Calculations on AlB3N4 (Pmm2) (at 0.5 GPa) with PBE0@PBE yield a calculated bandgap energy of 5.30 eV.